* monoclinic Sn4S5Se3 (Cm, monoclinic), Cm ordering, 50% unlike pairs: LDA (remark: doubtful: it includes the strain energy of another functional's geometry) ΔE relative to the Cm ordered structure (33% unlike pairs) -2.106 meV/atom
* monoclinic Hf4Se5Te3 (Cm, monoclinic), Cm ordering, 46% unlike pairs: SevenNet-l3i5 (machine-learned potential) (remark: doubtful: it includes the strain energy of another functional's geometry) ΔE relative to the Cm ordered structure (33% unlike pairs) -14.08 meV/atom